Calculated properties

amorphous Si<sub>3</sub>N<sub>4</sub>, surface groups: 4.3 NH<sub>2</sub>/nm² + 4.3 NH/nm², reaction Ru(chd)(CO)3 → RuC9H8O3(NH2)* (in which the surface's Si-N bond parts, with what it took from the surface in brackets; Ru(chd)(CO)3 = tricarbonyl(1,3-cyclohexadiene)ruthenium) at a full inhibitor layer of acetic acid (bound by AcOH + NH2* → C2H3O2* + NH3; 4.3 per nm²), less one molecule per cell,, 1.16 nm² supercell, gas pressure 10 Pa | transition-state theory on ωB97M-V//r2SCAN+rVV10 (remark: not checked against measurements; its edge-sharing tetrahedra may be unusually reactive; one patch of a glass that a learned potential made; the slab has a lower form; with estimated vibrations) | Arrhenius activation energy of the reaction from the adsorbed state (250 °C): 1.46 eV | log10 of the rate constant of the reaction from the adsorbed state in s⁻¹ (250 °C): -3.2 | log10 of the reverse rate constant in s⁻¹ (250 °C): -1.0 | log10 of the forward rate per site in s⁻¹, ignoring the reverse reaction (250 °C): -9.6
a-TiO<sub>2</sub> with an OH site density of 4.1 sites/nm², reaction O-H* + Hf(NMe2)4 → O-Hf(NMe2)3* + HNMe2 (Hf(NMe2)4 = tetrakis(dimethylamido)hafnium) at a full inhibitor layer of acetylacetone (enol) (bound by Hacac + OH* → C5H7O2* + H2O; 2.0 per nm²), 1.46 nm² supercell, gas pressure 10 Pa | transition-state theory on HSE06-D3(BJ)//r2SCAN+rVV10 (remark: not checked against measurements; one patch of a glass that a learned potential made; with estimated vibrations) | Arrhenius activation energy of the reaction from the adsorbed state (250 °C): 0.77 eV | log10 of the rate constant of the reaction from the adsorbed state in s⁻¹ (250 °C): 5.7 | log10 of the reverse rate constant in s⁻¹ (250 °C): -1.1 | log10 of the reaction probability per collision (250 °C): -7.3
clean W(110) surface, reaction Hf(NMe2)4 → C8H23HfN4* + H* (by C-H scission; Hf(NMe2)4 = tetrakis(dimethylamido)hafnium) at a full inhibitor layer of 1-hexyne (bound by BuCCH → C6H9* + ½ H2; 5.4 per nm²), less one molecule per cell,, 1.48 nm² supercell, gas pressure 10 Pa | transition-state theory on rev-vdW-DF2//r2SCAN+rVV10 (remark: not checked against measurements; with estimated vibrations) | Arrhenius activation energy of the reaction from the adsorbed state (250 °C): 1.64 eV | log10 of the rate constant of the reaction from the adsorbed state in s⁻¹ (250 °C): -7.2 | log10 of the reaction probability per collision (250 °C): -22.9
pristine TiN(100), reaction Ru(tmm)(CO)3 → Ru(tmm)(CO)2* + CO* (Ru(tmm)(CO)3 = tricarbonyl(trimethylenemethane)ruthenium) at a full inhibitor layer of pivalic acid (bound by tBuCOOH → C5H9O2* + ½ H2; 3.9 per nm²), 1.78 nm² supercell, gas pressure 10 Pa | transition-state theory on rev-vdW-DF2//r2SCAN+rVV10 (remark: not checked against measurements; from a constrained structure, not a true saddle; its electronic state is in doubt; the reference layer relaxed to a lower form; with estimated vibrations) | Arrhenius activation energy of the reaction from the adsorbed state (250 °C): 6.11 eV | log10 of the rate constant of the reaction from the adsorbed state in s⁻¹ (250 °C): -47.5
clean Cu(111) surface, reaction RuCp2 → C10H9Ru* + H* (by C-H scission; RuCp2 = bis(cyclopentadienyl)ruthenium) at a full inhibitor layer of acetic acid (bound by AcOH → C2H3O2* + ½ H2; 6.7 per nm²), less one molecule per cell,, 1.48 nm² supercell, gas pressure 10 Pa | transition-state theory on r2SCAN+rVV10 (remark: not checked against measurements; an unconfirmed saddle; the inhibitors move aside, over an unknown barrier; with estimated vibrations) | Arrhenius activation energy of the reaction from the adsorbed state (250 °C): 2.22 eV | log10 of the prefactor of the reaction from the adsorbed state in s⁻¹ (250 °C): 12.7 | log10 of the rate constant of the reaction from the adsorbed state in s⁻¹ (250 °C): -8.7 | log10 of the reverse rate constant in s⁻¹ (250 °C): 9.8 | log10 of the reaction probability per collision (250 °C): -19.9
a-SiO<sub>2</sub> with an OH site density of 4.1 sites/nm², reaction O-H* + HfCl4 → O-HfCl3* + HCl at a full inhibitor layer of dichlorodimethylsilane (bound by SiMe2Cl2 + H* → SiC2H6Cl* + HCl; 2.8 per nm²), less one molecule per cell,, 1.45 nm² supercell, gas pressure 10 Pa | transition-state theory on rev-vdW-DF2//r2SCAN+rVV10 (remark: not checked against measurements; one patch of a glass that a learned potential made; the slab has a lower form; with estimated vibrations) | Arrhenius activation energy of the reaction from the adsorbed state (250 °C): 0.64 eV | log10 of the rate constant of the reaction from the adsorbed state in s⁻¹ (250 °C): 6.9 | log10 of the reverse rate constant in s⁻¹ (250 °C): 11.9 | log10 of the reaction probability per collision (250 °C): -4.3
clean Ru(0001) surface, reaction Ru(PhEt)(Et-chd) → Ru(PhEt)* + Et-chd* (Ru(PhEt)(Et-chd) = (1-ethyl-1,4-cyclohexadiene)(ethylbenzene)ruthenium) at a full inhibitor layer of aniline (bound by aniline → C6H6N* + ½ H2; 1.9 per nm²), less one molecule per cell,, 1.57 nm² supercell, gas pressure 10 Pa | transition-state theory on rev-vdW-DF2//r2SCAN+rVV10 (remark: not checked against measurements; from a constrained structure, not a true saddle; with estimated vibrations) | Arrhenius activation energy of the reaction from the adsorbed state (250 °C): 1.87 eV | log10 of the rate constant of the reaction from the adsorbed state in s⁻¹ (250 °C): -4.9 | log10 of the reverse rate constant in s⁻¹ (250 °C): -2.0 | log10 of the forward rate per site in s⁻¹, ignoring the reverse reaction (250 °C): -4.9
Cu<sub>2</sub>O(100) with a bridging OH density of 5.6 nm⁻², as a model of the native oxide on Cu, reaction Ru(tmm)(CO)3 → Ru(tmm)(CO)2* + CO (Ru(tmm)(CO)3 = tricarbonyl(trimethylenemethane)ruthenium) at a full inhibitor layer of bis(dimethylamino)dimethylsilane (bound by SiMe2(NMe2)2 + H* → SiC4H12N* + C2H7N; 1.4 per nm²), less one molecule per cell,, 1.43 nm² supercell, gas pressure 10 Pa | transition-state theory on r2SCAN+rVV10 (remark: not checked against measurements; an unconfirmed saddle; with estimated vibrations) | Arrhenius activation energy of the reaction from the adsorbed state (250 °C): 1.22 eV | log10 of the prefactor of the reaction from the adsorbed state in s⁻¹ (250 °C): 13.0 | log10 of the rate constant of the reaction from the adsorbed state in s⁻¹ (250 °C): 1.3 | log10 of the reverse rate constant in s⁻¹ (250 °C): 7.5 | log10 of the reaction probability per collision (250 °C): -9.9
a-HfO<sub>2</sub> with an OH site density of 6.7 sites/nm², reaction [C2H5S]* + HfCl4 → Cl* + [C2H5S]HfCl3 at a full inhibitor layer of ethanethiol (bound by EtSH + OH* → C2H5S* + H2O; 3.3 per nm²), less one molecule per cell,, 1.19 nm² supercell, gas pressure 10 Pa | transition-state theory on HSE06-D3(BJ)//r2SCAN+rVV10 (remark: not checked against measurements; from a constrained structure, not a true saddle; one patch of a glass that a learned potential made; the true top may be higher; with estimated vibrations) | Arrhenius activation energy of the reaction from the adsorbed state (250 °C): 1.17 eV | log10 of the rate constant of the reaction from the adsorbed state in s⁻¹ (250 °C): 1.8 | log10 of the reaction probability per collision (250 °C): -0.1
a-Ta<sub>2</sub>O<sub>5</sub> with an OH site density of 4.7 sites/nm², reaction C3H9OSi* + H2O → C3H10OSi + OH* at a full inhibitor layer of (dimethylamino)trimethylsilane (bound by SiMe3(NMe2) + H* → SiC3H9* + C2H7N; 3.9 per nm²), 1.27 nm² supercell, gas pressure 10 Pa | transition-state theory on rev-vdW-DF2//r2SCAN+rVV10 (remark: r2SCAN+rVV10 missed its lab check on layers' densities and losses; one patch of a glass that a learned potential made; the slab has a lower form) | Arrhenius activation energy of the reaction from the adsorbed state (250 °C): 0.72 eV | log10 of the rate constant of the reaction from the adsorbed state in s⁻¹ (250 °C): 6.4 | log10 of the reverse rate constant in s⁻¹ (250 °C): 9.1 | Arrhenius activation energy of desorption of the gaseous product (250 °C): 0.74 eV | log10 of the rate constant of desorption of the gaseous product in s⁻¹ (250 °C): 12.5 | log10 of the reaction probability per collision (250 °C): -4.7
a-Al<sub>2</sub>O<sub>3</sub> with an OH site density of 7.2 sites/nm², reaction Mo(MeCp)(CO)2(NO) → Mo(MeCp)(CO)(NO)* + CO (Mo(MeCp)(CO)2(NO) = dicarbonyl(methylcyclopentadienyl)(nitrosyl)molybdenum) at a full inhibitor layer of bis(dimethylamino)dimethylsilane (bound by SiMe2(NMe2)2 + H* → SiC4H12N* + C2H7N; 1.8 per nm²), less one molecule per cell,, 1.11 nm² supercell, gas pressure 10 Pa | transition-state theory on r2SCAN+rVV10 (remark: not checked against measurements; an unconfirmed saddle; one patch of a glass that a learned potential made; the slab has a lower form; with estimated vibrations) | Arrhenius activation energy of the reaction from the adsorbed state (250 °C): 1.38 eV | log10 of the prefactor of the reaction from the adsorbed state in s⁻¹ (250 °C): 13.1 | log10 of the rate constant of the reaction from the adsorbed state in s⁻¹ (250 °C): -0.2 | log10 of the reverse rate constant in s⁻¹ (250 °C): 5.7 | log10 of the reaction probability per collision (250 °C): -9.6
a-WO<sub>3</sub> with 4.1 OH/nm² (W native oxide model), reaction Ru(dmbd)(CO)3 → Ru(dmbd)(CO)2* + CO (Ru(dmbd)(CO)3 = tricarbonyl(2,3-dimethylbutadiene)ruthenium), 1.46 nm² supercell, gas pressure 10 Pa | transition-state theory on HSE06-D3(BJ)//r2SCAN+rVV10 (remark: r2SCAN+rVV10 missed its lab check on sticking probabilities; a lower path may exist; one patch of a glass that a learned potential made) | Arrhenius activation energy of the reaction from the adsorbed state (250 °C): 1.50 eV | log10 of the rate constant of the reaction from the adsorbed state in s⁻¹ (250 °C): -1.0 | log10 of the reverse rate constant in s⁻¹ (250 °C): 10.8 | log10 of the reaction probability per collision (250 °C): -13.6
Si(100)-p(2×2) (bare surface, buckled dimers), reaction B2H6 → B2H5* + H*, 1.18 nm² supercell, gas pressure 10 Pa | transition-state theory on HSE06-D3(BJ)//r2SCAN+rVV10 (remark: r2SCAN+rVV10 missed its lab check on sticking probabilities; a lower path may exist; other bonds change too) | Arrhenius activation energy of the reaction from the adsorbed state (250 °C): 0.01 eV | log10 of the rate constant of the reaction from the adsorbed state in s⁻¹ (250 °C): 11.6 | log10 of the reverse rate constant in s⁻¹ (250 °C): -1.6 | log10 of the forward rate per site in s⁻¹, ignoring the reverse reaction (250 °C): 4.4
Si<sub>0.5</sub>Ge<sub>0.5</sub>(100)(2×1) at 1 ML H coverage (one H on each dimer atom), reaction SiH3Me → SiH2Me* + H* (opening one of the surface's Si-Ge bonds; SiH3Me = methylsilane), 1.22 nm² supercell, gas pressure 10 Pa | transition-state theory on ωB97M-V//r2SCAN+rVV10 (remark: r2SCAN+rVV10 missed its lab check on sticking probabilities; one random arrangement of the alloy; with estimated vibrations) | Arrhenius activation energy of the reaction from the adsorbed state (250 °C): 2.09 eV | log10 of the rate constant of the reaction from the adsorbed state in s⁻¹ (250 °C): -7.2 | log10 of the reverse rate constant in s⁻¹ (250 °C): -7.8 | log10 of the reaction probability per collision (250 °C): -19.9
clean Mo(110) surface, reaction C6H6 → C6H5* + H* (by C-H scission), 1.12 nm² supercell, gas pressure 10 Pa | transition-state theory on rev-vdW-DF2//r2SCAN+rVV10 (remark: this method missed its lab check on sticking probabilities) | Arrhenius activation energy of the reaction from the adsorbed state (250 °C): 0.73 eV | log10 of the rate constant of the reaction from the adsorbed state in s⁻¹ (250 °C): 6.4 | log10 of the reverse rate constant in s⁻¹ (250 °C): 5.6 | log10 of the reaction probability per collision (250 °C): 0.0